Calculated properties

formula & space group & case & method & remark & result \\
\hline
the aqueous cleavage of the Si-Cl bond of Si(SiH3)3-Cl (a cluster model of silicon after a halogen's etch) by HF & - & no further explicit waters, etchant at 1 mol/L, direct path with no adduct & ωB97M-V/SMD//B3LYP-D4 & this method missed its lab check; the change with temperature is unreliable & ΔG‡ at 80 °C (maximum rise in G from the reactants or any prior minimum) 158.3 kJ mol⁻¹; log10 of the Eyring rate constant per bond (s⁻¹) at 80 °C and 1 M etchant -10.6 \\
hexagonal lanthanum oxide & No. 164 & Ge replacing La neighboring a missing O atom (Ge(La)–v(O)), charge 0, spin 1/2, on the O site with 4 La at a mean 2.39 Å, about Cs symmetry, nucleus: La with 7 O at 2.34 to 2.94 Å, 3.89 Å from the atom with the most spin, mean of 2 alike & HSE06 & this charge is never the stable one & atomic spin population (Voronoi partitioning) 0.015 electrons; p-orbital spin population in the atom's PAW sphere 0.001 electrons; d-projected spin magnetization within the atom's PAW sphere 0.004 electrons; f component of the site's PAW-sphere spin magnetisation 0.001 electrons \\
cubic indium phosphide & No. 216 & Sr replacing In (Sr(In)), charge -1, no free-carrier scattering, 1e20 defects/cm³ & HSE06 (partly with r2SCAN force constants) + T-matrix and Boltzmann transport & the same calculation in r2SCAN missed its lab check on dopants that give free carriers & ⟨τph-def⁻¹⟩ at 0.5 THz (mass difference only) 0.0026 ns⁻¹; ⟨τph-def⁻¹⟩ at 1 THz (mass difference only) 0.053 ns⁻¹; ⟨τph-def⁻¹⟩ at 1.5 THz (mass difference only) 0.47 ns⁻¹; ⟨τph-def⁻¹⟩ at 2 THz (mass difference only) 3.7 ns⁻¹; ⟨τph-def⁻¹⟩ at 3 THz (mass difference only) 14 ns⁻¹ \\
bare GaN(10-10) slab with one Si replacing the nearest like top-layer atom that is not bonded to the active site & - & reaction NH3(g) → NH2* + H* (dissociative adsorption; NH2 goes to the Ga atom and H to the N atom) at two bonded surface atoms (bare Ga and bare N), 1.32 nm² cell & r2SCAN+rVV10 & - & ΔE_ZPE of the TS with respect to the separated reactants -0.02 eV; change in zero-point energy from the separated reactants to the product 0.08 eV \\
ferroelectric orthorhombic hafnium oxide & - & C replacing O (C(O)), on the O site with 4 Hf neighbours at a mean 2.18 Å, net spin 0 μB at charge +6 and 1 μB at charge +5, in a metastable form at charge +5 & HSE06 & it has rearranged away from the named sites; one charge is never the lowest (negative U); an unsure charge correction; the carrier changes its orbital on the way; a lower structure may be missing; such barriers missed their lab check, and real ones can be far lower & electron capture barrier from Marcus theory (initial charge state +6) 0.12 eV; Eb,p (classical, CC diagram, q = +5 before capture) 1.86 eV; nonradiative hole capture barrier in the Marcus approximation, charge state +5 before capture 2.03 eV \\
molybdenum disulfide & - & Mo recoil, 2H polytype, bonded to 6 S, 150-atom cell at 0 K, at r2SCAN+rVV10's lattice, kicked along [-0.32 1 -0.68 -0.47], 16° from pointing at a bonded neighbour, on a line that passes 0.7 Å from the S atom 2.3 Å ahead, one trajectory after a recoil of 22.6 eV & r2SCAN molecular dynamics & - & time at which the potential energy reaches its maximum 207.4 fs; recoil atom displacement at peak potential energy 3.96 angstrom; minimum Mo–Mo distance reached in the cell 2.46 angstrom; minimum Mo–S pair separation r_min attained in the simulation box 1.78 angstrom; minimum S–S distance reached in the cell 1.74 angstrom \\
a-GaZnO (Ga:Zn = 2:1) & - & Ga atom (bonded to 4 O; 2.53 Å from the defect) at interstitial H (charge -1; as H on metal; nearest metals Ga at 1.6 Å, Ga at 2.0 Å, Ga at 2.5 Å, Ga at 3.1 Å and Zn at 3.4 Å) & r2SCAN & not checked against measurements; a learned potential made the glass; usually not the lowest form at this charge; without the cell's charged background, about 0.2 eV higher per unit of positive charge; with the core hole its sign may differ & Ga 1s XPS binding energy shift (initial-state approximation) referenced to the mean of all Ga sites in the defect-free film 0.61 eV; Ga 1s binding energy shift without final-state effects, relative to the same atom in the absence of the defect 0.00 eV \\
gaseous SiH2(NHtBu)2 & - & name: bis(tert-butylamino)silane (BTBAS) & binary-encounter-Bethe (BEB) theory on G0W0 levels//ωB97X-D3(BJ) & not checked against measurements & total ionization cross section at an incident electron energy of 10 eV 0.336 Å²; total ionization cross section at an incident electron energy of 12 eV 1.03 Å²; total ionization cross section at an incident electron energy of 15 eV 4.24 Å²; total ionization cross section at an incident electron energy of 20 eV 11.7 Å²; total ionization cross section at an incident electron energy of 30 eV 22.5 Å²; total ionization cross section at an incident electron energy of 50 eV 31.0 Å² \\
isolated germanium adatom on an unsupported 2H-MoSe2 monolayer & - & - & r2SCAN+rVV10 + SOC & such values missed their lab check & (+/2+) double donor level above the valence band -0.06 eV; (+/2+) double donor level below the conduction band 1.53 eV; ε(+2/+1) − E_vac -5.54 eV; (0/+) donor level above the valence band 0.54 eV; (0/+) donor level below the conduction band 0.92 eV; ε(+1/0) − E_vac -4.94 eV \\
OH-terminated m-ZrO2(-111) (4.5 bridging OH nm⁻²) & - & C atom (bonded to H and 2 C, and to Zr of the surface) of intact adsorbed MgCp2, coverage 0.75 per nm² & r2SCAN ΔSCF on r2SCAN+rVV10 geometries & its lab check passed, but had no case like this; partly dissociated, with a bond stretched by over 18%; a bond of the surface opens & binding energy Eb of the carbon 1s level with respect to the vacuum level of the surface without adsorbates (calibrated to one measured line) 288.01 eV \\
Re_Hf in a-Hf41Si11N48 & - & mean over sites & PBEsol on r2SCAN geometries & not checked against measurements; a learned potential made the glass; the electronic state varies in some hops; some hops don't start from their lowest state; some hops end in hardly any well; sites were chosen for an easy hop of the host's atom & migration barrier into a neighboring Hf vacancy 1.65 eV; relative activation energy for vacancy hopping vs Hf (barrier difference less binding) 0.26 eV \\
a 4-atom Bi cluster on bare CoSi2(111), ending in a Si-Co-Si trilayer & - & lowest form found, unreacted with the surface & RPBE & the same calculation in r2SCAN+rVV10 missed its lab check; a larger cell may hold a lower, longer shape & per-atom dissociation energy of the supported cluster into isolated adatoms -0.31 eV; energy to remove one atom from the cluster as an isolated adatom -0.64 eV; binding energy per atom relative to free atoms (positive = bound) 2.81 eV; E_frag (2 + 2 atoms, fragments adsorbed) 0.12 eV \\
GaN (10-10) slab with every top Ga bonded to one NH2 and every top N to one H, after swapping 1.0 NH2/nm² for Cl & - & 0.99 nm² cell & r2SCAN+rVV10 & - & valence band maximum of the slab's upper half relative to vacuum -5.70 eV; E_CBM − E_vac for the slab's top half -2.89 eV \\
carbon substituting for oxygen together with added hydrogen near the amorphous HfO2/amorphous InGaZn4O7 interface & - & 3.7 Å into the amorphous InGaZn4O7 from interface 1 & r2SCAN & one site in one model; one charge is only metastable; the passivant doesn't stay bonded at the defect; includes a wider rearrangement of the stack; an unsure charge correction; the same calculation in HSE06 missed its lab check & +5/+4 trap level above the valence band edge of amorphous InGaZn4O7 3.21 eV \\
ordered Hf0.5Zr0.5O2 & No. 7 & C replacing O neighboring Ti replacing Hf (C(O)–Ti(Hf)), polar orthorhombic phase, Hf and Zr in alternate (001) planes, charge -2, at a 4-fold site of O, C1 symmetry, local vibrational mode: the only one, mainly a stretch of Ti-C & r2SCAN & its lab check passed, but had no case like this & ν_harm 874 cm^-1; harmonic LVM frequency (defect carbon as ¹³C instead of ¹²C) 848 cm^-1; harmonic wavenumber with ⁴⁶Ti in place of ⁴⁸Ti at a Ti 1.88 Å from the defect's C 876 cm^-1 \\
reaction Ti(NH2)Cp2* → TiCp2* + NH2* on N/Ti-terminated TiN(100) & - & - & rev-vdW-DF2 & this method missed its lab check & activation energy (Ea) relative to the adsorbed reactant state 1.64 eV \\
B-tantalum pentoxide & No. 15 & Co at an interstitial site (Co(i)) & HSE06 & a lower state may be missing; this method missed its lab check on levels & ZPL for capture of a valence-band hole (initial charge state +1) 3.78 eV; Franck–Condon relaxation energy on hole trapping by the +1 charge state 1.18 eV; average phonon energy ⟨ħω⟩ for hole trapping at a defect of charge +1 57 meV; lower bound on the electron–phonon coupling strength (Huang–Rhys S) for hole capture at defect charge +1 20.6; classical hole capture barrier (q = +1) 1.43 eV; PL peak position for radiative hole capture by the +1 charge state 2.60 eV \\
amorphous SiO2 with 4.1 F per nm² & - & etch step (*O)2SiF2 + CF3(g) → (*O)SiF2(CF3) + *O• (CF3• breaking the Si-O back bond, from the Si side; once the site has reacted with 1 HF), at a site where one Si atom starts bonded to F at 1.56, F at 1.57, O at 1.60, O at 1.60 Å, 1.45 nm² cell & HSE06-D3(BJ)//r2SCAN+rVV10 & this method missed its lab check on barriers; one patch of a glass that a learned potential made; one site of one small amorphous model; semilocal DFT tends to lower or remove radicals' barriers; the surface is metastable, as it has a lower form & activation energy Ea, referenced to the adsorbed state 2.75 eV; transition state energy with respect to the separated reactants 2.58 eV; reverse barrier 0.25 eV; overall barrier (largest rise from any state to a later one) 2.75 eV \\
InSb (F-43m) at a substitutional Tl doping level of 4.5×10²⁰ cm⁻³ (In-site dopant fraction x = 3.12%) & - & periodic array of neutral dopants, at the undoped r2SCAN+rVV10 lattice, no spin-orbit coupling & r2SCAN & not checked against measurements & ratio of free-carrier concentration in the host bands to dopant concentration 0.00 \\
gas-phase acac-for-silyl exchange Co(acac)2 + SiH2Cl2 → Co(SiHCl2)(acac) + Hacac & - & Hacac: acetylacetone (enol), acac: acetylacetonate & ωB97M-V//ωB97X-D3(BJ) & - & κ_Eckart (highest TS, 100 °C) 1; κ_Eckart (highest TS, 200 °C) 1; κ_Eckart (highest TS, 300 °C) 1; κ_Eckart (highest TS, 400 °C) 1 \\
the reaction ZrBr4* + Si* → ZrBr3* + SiBr* on Si-terminated ZrSi2(021) (axes c < a < b) & - & - & rev-vdW-DF2 & this method missed its lab check; the saddle has no imaginary mode on a rigid slab & barrier height from the separately adsorbed reactants 0.31 eV \\
Ruddlesden-Popper phase Sr5Ti4O13 with 1 Pb substituted for Sr in a cell of 2 formula units & - & stress-free, space group P1, the ideal Ruddlesden-Popper cell's axes a ≤ b & PBEsol & not checked against measurements; includes local shifts around the defects & polar displacement parallel to a averaged over titanium sites 0.014 angstrom; polar displacement parallel to b averaged over titanium sites 0.016 angstrom; average polar displacement of Ti along c 0.007 angstrom \\
atomic Cl on the Ti(0001) surface & - & 1.9 Cl atoms/nm², most stable site & RPBE on rescaled rev-vdW-DF2 geometries & the same calculation in rev-vdW-DF2 missed its lab check on pure metals; magnetic, but relaxed without spin & energy of HCl(g) → adsorbed Cl + ½ H2(g), negative if exothermic -2.42 eV \\
(100) face of bare copper & - & ordered monolayer of the thiol C6H5F9S (R-SH → RS* + ½ H2, R = 1H,1H,2H,2H-perfluorohexyl), 2.63 molecules per nm², 1 per cell & r2SCAN+rVV10 on rev-vdW-DF2 geometries & not checked against measurements & substrate work function before coating 4.67 eV \\
an extra Pt atom in amorphous Al2O3 & - & mean over cells' lowest sites & r2SCAN & not checked against measurements; a learned potential made the glass; inside a band & (2+/3+) triple donor level above the valence band -0.20 eV \\
cobalt aluminide & No. 221 & in tension along [110], other stresses relaxed & r2SCAN & run without spin, though a magnetic state lies lower at the highest stress & smallest Christoffel matrix eigenvalue ρv² over all directions at 7.5% tensile strain 29.5 GPa; smallest Christoffel matrix eigenvalue ρv² over all directions at 10% tensile strain 9.5 GPa \\
a-InGaO (In:Ga = 1:2) & - & O atom (bonded to 1 In and 2 Ga; 2.56 Å from the defect) at an O vacancy holding one H (charge -1; as H on metal; the missing O was bonded to 1 In and 2 Ga; nearest metals Ga at 1.6 Å, In at 1.7 Å, Ga at 2.1 Å, Ga at 3.2 Å and Ga at 3.8 Å) & r2SCAN & not checked against measurements; a learned potential made the glass; metals trap two of the electrons, and in HSE06 such forms are almost never as stable as charge +1; without the cell's charged background, about 0.2 eV higher per unit of positive charge; with the core hole its sign may differ & O 1s XPS binding energy shift (initial-state approximation) referenced to the mean of all O sites in the defect-free film -0.38 eV; O 1s binding energy shift without final-state effects, relative to the same atom in the absence of the defect -0.23 eV \\
Pt diffusion in bulk hcp Ru & - & - & r2SCAN & this method missed its lab check & activation energy of diffusion, Ea, with any defect formation energy included 5.03 eV \\
zinc impurity at the CSL Σ3 (112)[1-10] symmetric tilt boundary in face-centred cubic rhodium & - & one solute atom per 0.71 nm² & r2SCAN & not checked against measurements & segregation energy to the free surface, referenced to a substitutional solute in bulk Rh, most favourable site on either fracture surface (negative favours segregation) -0.75 eV \\
S diffusion into the Si/Ti-terminated TiSi(210) surface & - & axes b < c < a, 1.0 S atoms/nm², from its most stable site on the surface to that up to 2.15 Å deep & rev-vdW-DF2 + harmonic transition-state theory & not checked against measurements; the saddle leads to a state with a displaced host atom & lg(k/s⁻¹) at 200 °C -27.8; lg(k/s⁻¹) at 300 °C -20.8; lg(k/s⁻¹) at 400 °C -15.9 \\
θ-alumina & No. 12 & Si replacing Al neighboring H at an interstitial site (Si(Al)–H(i)), charge 0, C1 symmetry, local vibrational mode: the highest of 3, mainly a stretch of Si-H & r2SCAN & - & change in harmonic wavenumber upon deuteration at the defect's H site -631.3 cm^-1; H/D wavenumber ratio in the harmonic approximation on deuteration of the defect 1.397 \\
Si(100)-p(2×2) + 6.8 I/nm², adsorbed on the bare buckled-dimer surface & - & removal of one surface atom as SiI2(g), 1.18 nm² cell & r2SCAN+rVV10 & not checked against measurements; an upper bound & energy cost of removal at the easiest site found, with any ligands abstracted from the surface 5.27 eV \\